Formula  Space group  Theory  Result  experimental value
Sc2FeIr5B2  P4/mbm  r2SCAN meta-GGA  plasma frequency 2.31 eV; RMS Fermi velocity 3.38 ×10⁵ m/s; ρλ 33.2 ×10⁻¹⁶ Ω m²; minimum unscreened plasma frequency 1.94 eV; maximum Drude plasma frequency 2.92 eV; ρλ product along the best axis 19.6 ×10⁻¹⁶ Ω m²  -
Ni2LaGe  Pmma  r2SCAN meta-GGA  plasma frequency 3.73 eV; RMS Fermi velocity 3.46 ×10⁵ m/s; ρλ 12.9 ×10⁻¹⁶ Ω m²; minimum unscreened plasma frequency 3.11 eV; maximum Drude plasma frequency 4.18 eV; ρλ product along the best axis 10.4 ×10⁻¹⁶ Ω m²  -
TiZr3Sb2P2  P3m1  r2SCAN meta-GGA  plasma frequency 2.31 eV; RMS Fermi velocity 3.79 ×10⁵ m/s; ρλ 38.5 ×10⁻¹⁶ Ω m²; minimum unscreened plasma frequency 1.99 eV; maximum Drude plasma frequency 2.46 eV; ρλ product along the best axis 33.6 ×10⁻¹⁶ Ω m²  -
SnTi2  I4/mmm  r2SCAN meta-GGA  plasma frequency 2.35 eV; RMS Fermi velocity 2.28 ×10⁵ m/s; ρλ 23.0 ×10⁻¹⁶ Ω m²; minimum unscreened plasma frequency 2.28 eV; maximum Drude plasma frequency 2.48 eV; ρλ product along the best axis 20.6 ×10⁻¹⁶ Ω m²  -
RhMgGe  Pnma  r2SCAN meta-GGA  plasma frequency 4.30 eV; RMS Fermi velocity 5.55 ×10⁵ m/s; ρλ 15.5 ×10⁻¹⁶ Ω m²; minimum unscreened plasma frequency 3.35 eV; maximum Drude plasma frequency 5.41 eV; ρλ product along the best axis 10.2 ×10⁻¹⁶ Ω m²  -
Hg2Ga2Br7  Cm  r2SCAN+rVV10  plasma frequency 1.28 eV; RMS Fermi velocity 2.54 ×10⁵ m/s; ρλ 81.3 ×10⁻¹⁶ Ω m²; minimum unscreened plasma frequency 0.61 eV; maximum Drude plasma frequency 1.84 eV; ρλ product along the best axis 43.5 ×10⁻¹⁶ Ω m²  -
MoMn2P  Cmcm  r2SCAN meta-GGA  plasma frequency 2.33 eV; RMS Fermi velocity 2.08 ×10⁵ m/s; ρλ 20.8 ×10⁻¹⁶ Ω m²; minimum unscreened plasma frequency 1.39 eV; maximum Drude plasma frequency 3.03 eV; ρλ product along the best axis 14.1 ×10⁻¹⁶ Ω m²  -
HfIrAl  Pnma  r2SCAN meta-GGA  plasma frequency 3.45 eV; RMS Fermi velocity 4.32 ×10⁵ m/s; ρλ 19.0 ×10⁻¹⁶ Ω m²; minimum unscreened plasma frequency 2.81 eV; maximum Drude plasma frequency 3.75 eV; ρλ product along the best axis 16.6 ×10⁻¹⁶ Ω m²  -
Pt  Fm-3m  r2SCAN meta-GGA  plasma frequency 8.86 eV; RMS Fermi velocity 4.81 ×10⁵ m/s; ρλ 3.60 ×10⁻¹⁶ Ω m²  plasma energy = 5.15 eV (fcc, optical)
Ga4RhCo3  Pmmm  r2SCAN meta-GGA  plasma frequency 3.79 eV; RMS Fermi velocity 4.76 ×10⁵ m/s; ρλ 18.5 ×10⁻¹⁶ Ω m²; minimum unscreened plasma frequency 3.63 eV; maximum Drude plasma frequency 4.07 eV; ρλ product along the best axis 15.4 ×10⁻¹⁶ Ω m²  -
Ta3Zr  Cmmm  r2SCAN meta-GGA  plasma frequency 6.39 eV; RMS Fermi velocity 4.66 ×10⁵ m/s; ρλ 6.06 ×10⁻¹⁶ Ω m²; minimum unscreened plasma frequency 5.28 eV; maximum Drude plasma frequency 7.65 eV; ρλ product along the best axis 4.21 ×10⁻¹⁶ Ω m²  -
Zn2Pd2Mg  C2/m  r2SCAN meta-GGA  plasma frequency 6.40 eV; RMS Fermi velocity 10.1 ×10⁵ m/s; ρλ 12.5 ×10⁻¹⁶ Ω m²; minimum unscreened plasma frequency 5.09 eV; maximum Drude plasma frequency 7.04 eV; ρλ product along the best axis 10.7 ×10⁻¹⁶ Ω m²  -
RhCoTi2  P4/mmm  r2SCAN meta-GGA  plasma frequency 3.50 eV; RMS Fermi velocity 3.19 ×10⁵ m/s; ρλ 13.8 ×10⁻¹⁶ Ω m²; minimum unscreened plasma frequency 2.44 eV; maximum Drude plasma frequency 3.93 eV; ρλ product along the best axis 11.1 ×10⁻¹⁶ Ω m²  -
Pd6NiMo2  Fmmm  r2SCAN meta-GGA  plasma frequency 3.47 eV; RMS Fermi velocity 2.84 ×10⁵ m/s; ρλ 13.7 ×10⁻¹⁶ Ω m²; minimum unscreened plasma frequency 3.11 eV; maximum Drude plasma frequency 3.79 eV; ρλ product along the best axis 11.6 ×10⁻¹⁶ Ω m²  -
Al4PtCoY2  Amm2  r2SCAN meta-GGA  plasma frequency 3.67 eV; RMS Fermi velocity 4.00 ×10⁵ m/s; ρλ 16.0 ×10⁻¹⁶ Ω m²; minimum unscreened plasma frequency 2.86 eV; maximum Drude plasma frequency 4.51 eV; ρλ product along the best axis 11.2 ×10⁻¹⁶ Ω m²  -
Zn4Ni5Fe  P4/mmm  r2SCAN meta-GGA  plasma frequency 5.49 eV; RMS Fermi velocity 6.30 ×10⁵ m/s; ρλ 11.6 ×10⁻¹⁶ Ω m²; minimum unscreened plasma frequency 5.19 eV; maximum Drude plasma frequency 6.04 eV; ρλ product along the best axis 11.1 ×10⁻¹⁶ Ω m²  -
SrAlSi  P63/mmc  r2SCAN meta-GGA  plasma frequency 3.72 eV; RMS Fermi velocity 5.73 ×10⁵ m/s; ρλ 21.0 ×10⁻¹⁶ Ω m²; minimum unscreened plasma frequency 2.67 eV; maximum Drude plasma frequency 4.14 eV; ρλ product along the best axis 17.1 ×10⁻¹⁶ Ω m²  -
In4Hf2Y  I4/mmm  r2SCAN meta-GGA  plasma frequency 3.68 eV; RMS Fermi velocity 5.49 ×10⁵ m/s; ρλ 20.7 ×10⁻¹⁶ Ω m²; minimum unscreened plasma frequency 3.26 eV; maximum Drude plasma frequency 4.40 eV; ρλ product along the best axis 15.2 ×10⁻¹⁶ Ω m²  -
Ba2Au4Ge3Bi  P-4m2  r2SCAN meta-GGA  plasma frequency 4.25 eV; RMS Fermi velocity 6.34 ×10⁵ m/s; ρλ 18.4 ×10⁻¹⁶ Ω m²; minimum unscreened plasma frequency 3.12 eV; maximum Drude plasma frequency 4.71 eV; ρλ product along the best axis 14.8 ×10⁻¹⁶ Ω m²  -
RuDyAsO  P4/nmm  r2SCAN meta-GGA  plasma frequency 2.83 eV; RMS Fermi velocity 4.63 ×10⁵ m/s; ρλ 29.4 ×10⁻¹⁶ Ω m²; minimum unscreened plasma frequency 0.42 eV; maximum Drude plasma frequency 3.46 eV; ρλ product along the best axis 19.8 ×10⁻¹⁶ Ω m²  -
Ga3Sr2Ge  Fmmm  r2SCAN meta-GGA  plasma frequency 2.27 eV; RMS Fermi velocity 4.75 ×10⁵ m/s; ρλ 48.8 ×10⁻¹⁶ Ω m²; minimum unscreened plasma frequency 1.92 eV; maximum Drude plasma frequency 2.49 eV; ρλ product along the best axis 43.7 ×10⁻¹⁶ Ω m²  -
Zr2HfSc5  Pbam  r2SCAN meta-GGA  plasma frequency 2.08 eV; RMS Fermi velocity 1.71 ×10⁵ m/s; ρλ 21.4 ×10⁻¹⁶ Ω m²; minimum unscreened plasma frequency 1.87 eV; maximum Drude plasma frequency 2.23 eV; ρλ product along the best axis 19.0 ×10⁻¹⁶ Ω m²  -
TaHfSe4  P2/m  r2SCAN+rVV10  plasma frequency 3.46 eV; RMS Fermi velocity 5.73 ×10⁵ m/s; ρλ 24.1 ×10⁻¹⁶ Ω m²; minimum unscreened plasma frequency 1.18 eV; maximum Drude plasma frequency 4.44 eV; ρλ product along the best axis 15.2 ×10⁻¹⁶ Ω m²  -
Bi2NiMg4  I4/mcm  r2SCAN meta-GGA  plasma frequency 3.35 eV; RMS Fermi velocity 4.58 ×10⁵ m/s; ρλ 23.2 ×10⁻¹⁶ Ω m²; minimum unscreened plasma frequency 3.22 eV; maximum Drude plasma frequency 3.41 eV; ρλ product along the best axis 22.5 ×10⁻¹⁶ Ω m²  -
AuAgPd2  P4/mmm  r2SCAN meta-GGA  plasma frequency 6.02 eV; RMS Fermi velocity 7.07 ×10⁵ m/s; ρλ 11.0 ×10⁻¹⁶ Ω m²; minimum unscreened plasma frequency 5.90 eV; maximum Drude plasma frequency 6.24 eV; ρλ product along the best axis 10.9 ×10⁻¹⁶ Ω m²  -
Ti2MgS4  C2/m  r2SCAN meta-GGA  plasma frequency 0.97 eV; RMS Fermi velocity 1.71 ×10⁵ m/s; ρλ 98.0 ×10⁻¹⁶ Ω m²; minimum unscreened plasma frequency 0.76 eV; maximum Drude plasma frequency 1.12 eV; ρλ product along the best axis 80.9 ×10⁻¹⁶ Ω m²  -
Mn3Ta2Ti  P4/mmm  r2SCAN meta-GGA  plasma frequency 4.78 eV; RMS Fermi velocity 5.13 ×10⁵ m/s; ρλ 12.1 ×10⁻¹⁶ Ω m²; minimum unscreened plasma frequency 4.59 eV; maximum Drude plasma frequency 4.88 eV; ρλ product along the best axis 11.9 ×10⁻¹⁶ Ω m²  -
Rb3NaZn2F9  P-3m1  r2SCAN meta-GGA  plasma frequency 0.76 eV; RMS Fermi velocity 1.25 ×10⁵ m/s; ρλ 114 ×10⁻¹⁶ Ω m²; minimum unscreened plasma frequency 0.41 eV; maximum Drude plasma frequency 0.88 eV; ρλ product along the best axis 86.3 ×10⁻¹⁶ Ω m²  -
Pt9Sc5Ge7  P-6  r2SCAN meta-GGA  plasma frequency 1.24 eV; RMS Fermi velocity 2.35 ×10⁵ m/s; ρλ 79.0 ×10⁻¹⁶ Ω m²; minimum unscreened plasma frequency 1.03 eV; maximum Drude plasma frequency 1.59 eV; ρλ product along the best axis 49.9 ×10⁻¹⁶ Ω m²  -
Sn5Ga2Sr5  C2/m  r2SCAN meta-GGA  plasma frequency 2.63 eV; RMS Fermi velocity 4.48 ×10⁵ m/s; ρλ 35.6 ×10⁻¹⁶ Ω m²; minimum unscreened plasma frequency 1.07 eV; maximum Drude plasma frequency 3.99 eV; ρλ product along the best axis 17.3 ×10⁻¹⁶ Ω m²  -
Co2ZrSi2  I4/mmm  r2SCAN meta-GGA  plasma frequency 4.45 eV; RMS Fermi velocity 4.96 ×10⁵ m/s; ρλ 12.9 ×10⁻¹⁶ Ω m²; minimum unscreened plasma frequency 3.76 eV; maximum Drude plasma frequency 5.58 eV; ρλ product along the best axis 8.70 ×10⁻¹⁶ Ω m²  -
V5Ge2B  I4/mcm  r2SCAN meta-GGA  plasma frequency 2.58 eV; RMS Fermi velocity 2.41 ×10⁵ m/s; ρλ 19.3 ×10⁻¹⁶ Ω m²; minimum unscreened plasma frequency 2.55 eV; maximum Drude plasma frequency 2.63 eV; ρλ product along the best axis 19.3 ×10⁻¹⁶ Ω m²  -